DFT results

| formula | space group | case | functional | remark | result |
|---|---|---|---|---|---|
| BiAlSe3 | R3m | - | r2SCAN+D3(BJ) | - | lowest optical phonon frequency at Γ (imaginary shown as negative) 48.34 cm-1 |
| LaAu2AgGa2 | P-3m1 | - | r2SCAN+D3(BJ)+SOC | - | N(E) within ~0.2 eV of EF 0.462 states/eV per atom |
| Pt2Pd | Fmmm | - | LDA | - | N(E) within ~0.4 eV of EF 1.548 states/eV per atom |
| ZnGa2SiP4 | I-42m | - | PBEsol | without LO-TO splitting | highest optical phonon frequency at Γ 468 cm-1 |
| PdAuSn | I4mm | - | HSE06 | - | lowest optical phonon frequency at Γ (imaginary shown as negative) 88.97 cm-1 |
| InGaAl2N3Sb | Pm | same cell size and shape as InGaAl2N3As | r2SCAN | - | lowest optical phonon frequency at Γ (imaginary shown as negative) 10.14 cm-1 |
| ordered Sn0.0625Ge0.75Si0.1875 | P3m1 | - | HISS | - | calculated Eg 0.55 eV |
| SrSn2Sb2 | C2/m | - | r2SCAN | - | a 7.778 angstrom; unit cell dimension b 4.509 angstrom; cell parameter along the c axis 9.702 angstrom; calculated density 5.755 g/cm^3; nearest-neighbor distance averaged over all atoms 3.049 angstrom; average nearest-neighbor distance around Sb (CN = 6) 3.168 angstrom |